Computed values

Within the Bethe-Salpeter equation (on r2SCAN's bands, from G0W0's gap), α-zirconium nitride chloride (Pmmn) (gap: G0W0) is found to have a calculated E_opt (lowest bright exciton, QP gap from G0W0) of 2.80 eV.
CsUO₃I (Cmcm) was studied in DFT-r2SCAN, where its atomic volume equals 26.9 Å^3/atom.